First-principles data

According to HSE, Mg2SiGeO6 (space group R3) has a calculated band gap Eg of 6.23 eV.

According to LAK, the Sr-Hg-Bi compound SrHgBi (space group P6_3/mmc, #194) (remark: doubtful: it includes the strain energy of another functional's geometry) has a ΔHf of -0.38 eV per atom.

At the GGA-PBE level, zinc silicon nitride (space group P-6m2, #187) (remark: doubtful) shows a density of states within about 0.2 eV of the Fermi energy of 0.105 states/eV per atom.

According to GGA-PBE, TiRuTe (titanium ruthenium telluride) (space group F-43m, #216) (+3% (111) biaxial strain) has a volume per atom of 19.8 Å³ per atom.